First-principles data

At the MS1 level, a Bi substitutional on Ca (Bi_{Ca}) (site 3 of 3) in rhombohedral Gd4Ca3O9 (space group R3) (1-in-6 replacement) (remark: doubtful: the run may have ended in a false, metastable or unconverged electronic or spin state) shows a net μ_spin per cell of 41 μB.
At the PBEsol level, a Si substitutional on Ga (Si_{Ga}) in trigonal GaIn5P2As4 (space group P3m1) (1-in-4 replacement) (remark: doubtful) shows a net μ_spin per cell of 0.155 μB and a maximum local spin moment of 0.019 μB.
According to AM05, Sb substituting for S (next to 3 Bi) in ScBiS3 (space group P21/m) (1 in 24) has a net μ_spin per cell of 0.998 μB and a maximum local spin moment of 0.267 μB.
According to vdW-DF-cx, a Ca substitutional on Hf (Ca_{Hf}) in cotunnite hafnium oxide (space group Pnma) (1-in-16 replacement) (remark: doubtful: the moment doesn't fit the electron count, so bands are partly filled on this k-mesh) has a net μ_spin per cell of 1.839 μB and a maximum local spin moment of 0.330 μB.
At the r2SCAN+rVV10 level, a Fe substitutional on Ir (Fe_{Ir}) in ullmannite-type IrSbSe (1-in-8 replacement) shows a net μ_spin per cell of 1 μB and a maximum local spin moment of 1.542 μB.
At the r2SCAN level, a Mn substitutional on Na (Mn_{Na}) in cubic InNaRb2F6 (space group Fm-3m) (1-in-4 replacement) (remark: doubtful: the moment doesn't fit the electron count, so bands are partly filled on this k-mesh) shows a net μ_spin per cell of 5.407 μB and a maximum local spin moment of 4.462 μB.
At the PBEsol level, a neutral Ga vacancy (V_{Ga}) (site 2 of 2) in rhombohedral GaIn2N3 (space group R3) (periodic cell with 24 atoms) (remark: doubtful: the moment doesn't fit the electron count, so bands are partly filled on this k-mesh) shows a net μ_spin per cell of 2.75 μB and a maximum local spin moment of 0.556 μB.
At the LDA level, a Mn substitutional on Ca (Mn_{Ca}) in post-titanite CaGe2O5 (1-in-4 replacement) shows a net μ_spin per cell of 5 μB and a maximum local spin moment of 4.816 μB.